Simulation summary

At the r2SCAN level, CaCuPdZn(11-20) in R3m (film 6.4 angstroms in thickness) shows an E_vac − E_F of 3.9 eV. At the HSE06 level, the (11-20) surface of AlSnO3 in P-31m (5.0 Å film) shows an electron affinity of 3.7 eV. According to r2SCAN, a neutral Ni vacancy (site 1 of 4) in Zr3Ni8Al in Cm (36-atom cell) has an electronic DOS in a window of about ±0.4 eV centered on the Fermi energy of 0.732 states/eV per atom. At the PBEsol level, MnCo2Al4 in R-3m shows an a-axis length of 4.054 angstrom and a unit-cell parameter c of 19.24 angstrom. According to SevenNet-l3i5 (machine-learned potential), Ca5Mg(110) in P4/mmm (film 5.6 angstroms in thickness) has a specific surface energy of 0.3 J m-2. At the PET-OMat-S (machine-learned potential) level, the (110) surface of Ba2Zn in I4/mmm (8.6 Å film) shows a specific surface energy of 0.3 J m-2. According to r2SCAN, a silver substitutional on sodium (Ag(Na)) (5-fold site) in MnNa2O7P2 in P-1 (substituted fraction x = 1/8) has a net spin magnetic moment per cell of 20 Bohr magnetons and a largest single-site spin moment (m_max) of 4.416 Bohr magnetons. According to rVV10, NbS8Ta2W in Pmm2 has an electronic DOS in a window of about ±0.4 eV centered on the Fermi energy of 0.570 states/eV per atom. At the v2-sregTM level, AlGePt4Sc2 in Amm2 shows an electronic DOS in a window of about ±0.2 eV centered on the Fermi energy of 0.283 states/eV per atom. According to r2SCAN, Ni5AuIn2 in I4/mmm (remark: doubtful) has a cell volume per atom of 14 Å³/atom. According to r2SCAN, BaSrMgH6 in P3m1 has a density of 3.590 g/cm^3, an average nearest-neighbor distance of 2.107 angstrom, an a-axis length of 5.585 angstrom, a unit-cell parameter c of 4.371 angstrom, an average distance from Ba to its 12 nearest neighbors of 2.742 angstrom and an average distance from Sr to its 12 nearest neighbors of 2.733 angstrom. At the HISS level, a film, in (0001) orientation, of Ni3Rh2 (parent-cubic {111} orientation, with a thickness of about 10 Å) shows an E_vac − E_F of 4.3 eV. According to HSE06, ordered MnAs0.5Sb0.5(11-20) in P-6m2 (film 7.5 angstroms in thickness) (remark: doubtful: it includes the strain energy of another functional's geometry) has a specific surface energy of 0.8 J m-2. At the r2SCAN level, Ag2Nb3(110) in I4/mmm (film 4.7 angstroms in thickness) shows an electronic DOS in a window of about ±0.2 eV centered on the Fermi energy of 0.810 states/eV per atom. At the r2SCAN level, InMgN2Ti4(11-20) in P-6m2 (film 6.1 angstroms in thickness) shows a specific surface energy of 1.9 J m-2. According to HSE06, a germanium substitutional on gallium (Ge(Ga)) in F6GaK2Li in Fm-3m (substituted fraction x = 1/4) has a calculated largest spacing between adjacent energy levels near the Fermi level of 5.065 eV, a calculated E_LUMO − E_HOMO of 1.893 eV, a net spin magnetic moment per cell of 1 Bohr magnetons and a largest single-site spin moment (m_max) of 0.418 Bohr magnetons. According to HSE06, BaCoO8Te2(100) in C2/m (film 12.7 angstroms in thickness) has an electron affinity of 4.6 eV. According to HSE06, Cu2InPt3 in Cmmm has an electronic DOS in a window of about ±0.4 eV centered on the Fermi energy of 0.267 states/eV per atom. At the vdW-DF level, AgCa2Pd4Sb3 in P-4m2 shows a heat of formation of -0.6 eV atom⁻¹. According to WC, RuV3(001) in Cmcm (film 10.4 angstroms in thickness) has an electronic DOS in a window of about ±0.2 eV centered on the Fermi energy of 0.977 states/eV per atom. At the HSE06 level, GaMnSn(001) in I4/mmm (film 18.3 angstroms in thickness) (remark: doubtful: it includes the strain energy of another functional's geometry) shows a specific surface energy of 0.4 J m-2. At the HSE06 level, a neutral silicon vacancy (V(Si)) (site 5 of 5) in Ge4Si5Sn3 in Pm (supercell size: 24 atoms) shows a calculated E_LUMO − E_HOMO of 0.000 eV. According to PET-OMat-S (machine-learned potential), CSi3Sn in R3m has a cell volume per atom of 19 Å³/atom. According to HSEsol, the (001) surface of Mo2IrNiGe2 in P-4m2 (6.3 Å film) has an electronic DOS in a window of about ±0.2 eV centered on the Fermi energy of 0.323 states/eV per atom, a spin polarisation in the vicinity of the Fermi level of 36.39 % and a largest single-site spin moment (m_max) of 1.202 Bohr magnetons. According to MACE-MPA-0 (machine-learned potential), neutral interstitial oxygen (O(i)) in OY3 in P6_322 (in the yttrium-rich limit, using a cell of 24 atoms) has a defect formation energy of 0.1 eV. At the PBEsol level, Co4HfNb2V5 in I4/mmm shows a cell volume per atom of 13 Å³/atom. At the MACE-MPA-0 (machine-learned potential) level, Al2FeMn in I-4m2 (remark: without LO-TO splitting) shows a maximum zone-center phonon frequency (no LO-TO splitting) of 304 cm^-1. At the HSE06 level, a (110) film of Sr4Mg3Zn2 (about 8 Å thick (on the ordered crystal's own axes), with Ga for the outermost Zn) shows an electronic DOS in a window of about ±0.2 eV centered on the Fermi energy of 0.844 states/eV per atom. According to r2SCAN, a neutral germanium antisite on the titanium site (Ge(Ti)) (11-fold site) in Ge2SbTi5 in I4/mcm (pure-element reservoirs, 32-atom supercell) has a defect formation energy of 1.9 eV. At the r²SCAN+rVV10 level, Te substituting for Cl (site 1 of 2) in Rb4Cl3Br in I4/mmm (1 in 15) shows a calculated largest spacing between adjacent energy levels near the Fermi level of 2.995 eV and a calculated E_LUMO − E_HOMO of 0.589 eV. At the HSE06 level, Zn substituting for Al (site 2 of 3) in InAl3P4 in Pm (1 in 12) shows a calculated largest spacing between adjacent energy levels near the Fermi level of 2.111 eV and a calculated E_LUMO − E_HOMO of 0.000 eV. At the GAM level, BiCl6CuTl(100) in C2 (film 3.5 angstroms in thickness) shows an electron affinity of 6.0 eV.